Simulation summary

amorphous InGaZnO4 with 6.9 OH/nm², reaction O-H* + O-AlMe2* → (O)2AlMe* + CH4 (later ligand exchange; following O-H* + AlMe3 → O-AlMe2* + CH4; the grafted Al is bonded to one O and one OH of the surface), 1.16 nm² cell; r2SCAN+rVV10 (remark: not checked against measurements; one patch of a glass that a learned potential made); reaction energy (to the separated products) -0.57 eV; reaction energy (to the adsorbed products, before desorption) -0.72 eV; desorption energy of the gaseous product 0.15 eV
a-Si3N4 with an areal density of 4.3 per nm² for NH2 and 4.3 per nm² for NH, reaction N-H* + ZrCp(NMe2)3 → N-Zr(NMe2)3* + CpH (ZrCp(NMe2)3 = (cyclopentadienyl)tris(dimethylamido)zirconium), 1.16 nm² cell; rev-vdW-DF2//r2SCAN+rVV10 (remark: not checked against measurements; includes a surface proton's move; its edge-sharing tetrahedra may be unusually reactive; one patch of a glass that a learned potential made; the slab has a lower form); reaction energy (from the separated reactants to the adsorbed products) -0.54 eV; reaction energy (from the separated reactants to the separated products) -0.08 eV; desorption energy of the gaseous product 0.46 eV
SiCl(CH3)2(ads) → Si(CH3)2(ads) + Cl(ads) on the Ir(111) surface; optB88-vdW//rev-vdW-DF2 (remark: not checked against measurements); reaction energy (each species adsorbed separately) -0.03 eV
HfAl2O5 in non-crystalline form, reaction Al-O + NH3 → Al-NH2 + H-O of one molecule with one Al-O bond, mean over 3 typical bonds; r2SCAN+rVV10 (remark: this method missed its lab check on reaction energies; a learned potential made the glass; the search is unsure in glasses with a metal; at some sites the attacked bond doesn't fully break); reaction energy (from the free gas and the empty glass, negative if favourable) 1.56 eV
the reaction CH2NH2* → CH2NH* + H* on Si-terminated MnP-type RhSi(011) (axes b < a < c); r2SCAN+rVV10//rev-vdW-DF2 (remark: not checked against measurements); reaction energy (each species adsorbed separately) 0.19 eV
bare AlN(11-20) surface, reaction Mg (adatom) + Al (top layer) → Mg (top layer) + Al (adatom) (an adatom's exchange into the top layer), 1.07 nm² cell; HSE06-D3(BJ)//r2SCAN+rVV10 (remark: not checked against measurements); reaction energy 0.64 eV
reaction MoH2(Cp)* → MoH(Cp)* + H* on Si-terminated Mo3Si(110); optB88-vdW//rev-vdW-DF2 (remark: this method puts whole depositions too far uphill); reaction energy (each species adsorbed separately) -0.02 eV
reaction AlH(acac)* → Al(acac)* + H* on Al/Sc-terminated Al3Sc(111), acac: acetylacetonate; optB88-vdW//rev-vdW-DF2 (remark: this method puts whole depositions too far uphill); reaction energy (each species adsorbed separately) 0.02 eV
Si0.5Ge0.5(100)-(2×1), with one F on each dimer atom, etch step (*Si)SiF3 → *SiF + SiF2(g) (SiF2 leaving; once the site has reacted with 2 F2), at a site where one Si atom starts bonded to F at 1.56, F at 1.59, F at 1.60, Si at 2.34 Å, 1.22 nm² cell; rev-vdW-DF2//r2SCAN+rVV10 (remark: r2SCAN+rVV10 missed its lab check on desorption; one random arrangement of the alloy); reaction energy (to the separated products) 2.09 eV
GaN(0001), with three Cl for every four top Ga atoms, etch step *GaCl + *N + HF(g) + H2O(g) → *GaCl-F + *N-H + H2O(g) (HF splitting its H-F bond over GaCl and N, with H2O as the proton's relay), at a site where one N atom starts bonded to Ga at 1.93, Ga at 1.94, Ga at 1.95, Ga at 1.98 Å, 1.05 nm² cell; RPBE//r2SCAN+rVV10 (remark: not checked against measurements; other bonds change too; the polar slab has an unscreened field; the product isn't quite the equation's); reaction energy (from the separated reactants to the separated products) 1.41 eV; reaction energy (from the separated reactants to the adsorbed products, before desorption) 1.24 eV; desorption energy of the gaseous product 0.16 eV
dissociation of adsorbed SiF2I into SiFI* and F* on Si-terminated CoSi2(111); optB88-vdW//rev-vdW-DF2 (remark: not checked against measurements); reaction energy (each species adsorbed separately) 0.40 eV
decomposition of the HCl adsorbate to Cl and H adatoms on copper (111); RPBE//rev-vdW-DF2 (remark: not checked against measurements); reaction energy (each species adsorbed separately) -0.76 eV
dissociation of adsorbed CHOH into COH* and H* on Si-terminated NiSi2(111); RPBE//rev-vdW-DF2 (remark: not checked against measurements); reaction energy (each species adsorbed separately) 0.61 eV
splitting of Al(C2H5)2F* into Al(C2H5)F* + C2H5* on the mixed aluminum/rhodium-terminated RhAl(110) surface; optB88-vdW//rev-vdW-DF2 (remark: this method puts whole depositions too far uphill); reaction energy (each species adsorbed separately) -0.11 eV
amorphous SiO2 with 4.1 OH/nm², reaction O-H* + HfCp(NMe2)3 → O-Hf(C5H5)(NMe2)2* + HNMe2 (HfCp(NMe2)3 = (cyclopentadienyl)tris(dimethylamido)hafnium) at a full inhibitor layer of butyl(dimethylamino)dimethylsilane (bound by SiMe2(nBu)(NMe2) + H* → SiC6H15* + C2H7N; 2.1 per nm²), 1.45 nm² cell; rev-vdW-DF2//r2SCAN+rVV10 (remark: not checked against measurements; one patch of a glass that a learned potential made; the separated products may be too high; the slab has a lower form); reaction energy (from the separated reactants to the separated products) -0.49 eV
cyclo[CCCHCHCHCH]_ad → CCHCHCHCHC_ad on the (10-15) surface of Ru; r2SCAN+rVV10//rev-vdW-DF2 (remark: not checked against measurements); reaction energy (each species adsorbed separately) -0.74 eV
reaction Si3H8* → SiH3SiH2* + SiH3* on Si-terminated C54-TiSi2(111) precovered with 8.8 Si per nm², 1.36 nm² cell; optB88-vdW//rev-vdW-DF2 (remark: not checked against measurements); reaction energy (each species adsorbed separately) -0.80 eV
surface reaction Al(N(CH3)2)3(ads) → Al(N(CH3)2)2(ads) + N(CH3)2(ads) on IrAl(110) with mixed Al/Ir termination; RPBE//rev-vdW-DF2 (remark: this method puts whole depositions too far uphill); reaction energy (each species adsorbed separately) -0.06 eV
clean AlN(10-10), reaction H2O(g) → OH* + H* (dissociative adsorption; OH goes to the Al atom and H to the N atom) at two bonded surface atoms (bare Al and bare N), 1.23 nm² cell; rev-vdW-DF2//r2SCAN+rVV10 (remark: not checked against measurements); reaction energy (from the separated reactants to the product) -2.95 eV
borosilicate glass with a 4:15 molar ratio of boron to silicon (model composition Si30B8O72), reaction B-O + NH3 → B-NH2 + H-O of one molecule with one B-O bond, at one 1.36 Å bond picked for a low transition state, with the attacked B bonded to 3 O, and the leaving O to 1 B and 1 Si at an angle of 141° to the bond; rev-vdW-DF2 on r2SCAN+rVV10 geometries (remark: the same calculation in r2SCAN+rVV10 missed its lab check on reaction energies; the glass is a bond-switching model); reaction energy (from the free gas and the empty glass, negative if favourable) -0.17 eV
scission of surface-bound Al(CH3)Br into surface-bound AlBr and CH3 on Mo(110); optB88-vdW//rev-vdW-DF2 (remark: this method puts whole depositions too far uphill; a bond is so stretched that an adsorbate may be little more than its pieces); reaction energy (each species adsorbed separately) 0.15 eV
clean Si(001)-2×1, strained by −1.5% in its plane, reaction N (adatom) + Si (top layer) → N (top layer) + Si (adatom) (an adatom's exchange into the top layer), 2.29 nm² cell; r2SCAN+rVV10 (remark: not checked against measurements); reaction energy 0.52 eV; reaction energy (to the product, at the best site found) 0.28 eV
amorphous HfO2 with 6.7 OH per nm², reaction O-H* + Hf(MeCp)2Me2 → O-Hf(MeCp)2Me* + CH4 (Hf(MeCp)2Me2 = dimethylbis(methylcyclopentadienyl)hafnium) at a full inhibitor layer of (dimethylamino)trimethylsilane (bound by SiMe3(NMe2) + H* → SiC3H9* + C2H7N; 2.5 per nm²), 1.19 nm² cell; rev-vdW-DF2//r2SCAN+rVV10 (remark: not checked against measurements; a surface atom is drawn up, over an unknown barrier; one patch of a glass that a learned potential made); reaction energy (from the separated reactants to the adsorbed products) -0.97 eV; reaction energy (from the separated reactants to the separated products) -0.73 eV
the reaction acac* + CH3OH* → Hacac* + CH3O* on Rh(211), Hacac: acetylacetone (enol), acac: acetylacetonate; RPBE//rev-vdW-DF2 (remark: not checked against measurements); reaction energy (each species adsorbed separately) -0.19 eV